Simulation summary

At the r²SCAN level, AlNi6Si (space group Fm-3m, #225) shows a bulk modulus of 221 GPa.